First-principles data

compound & case & theory & remark & desorption energy of the two gaseous products together [eV] \\
\hline
GaN(0001) (0.75 ML NH₂ + 0.25 ML NH₃, occupying all Ga top sites) & etch step *Ga + *NH2 + HF(g) + HF(g) → *Ga-F + HF(g) + NH3(g) (HF turning NH2 into NH3, with a second HF as the proton's relay), 1.05 nm^2 surface supercell & rev-vdW-DF2//r²SCAN+rVV10 & not checked against measurements; includes a rearrangement after desorption; the polar slab has an unscreened field & -0.87 \\